DFT results

Ti2WMoS2Se6 [Pmm2], -1% isotropic strain within the (010) plane | HSE06+D3(BJ) | mean density of states in a window of roughly ±0.4 eV centred on E_F 0.281 states/eV per atom | elastic strain energy 2.809 meV per atom | average in-plane stress (σ_xx + σ_yy)/2 (tensile > 0) -2.383 GPa
MgCd2HgTe4 [P-42m], at p = 3 GPa | DFT-r2SCAN | atomic volume 32.7 A^3/atom
Zr3BN [R32], on the lattice of Zr3CN | DFT-PBEsol | mean density of states in a window of roughly ±0.2 eV centred on E_F 0.524 states/eV per atom
FePt2Ni [P4/mmm], +0.5% isotropic strain within the (001) plane | DFT (LDA) | atomic volume 12.9 A^3/atom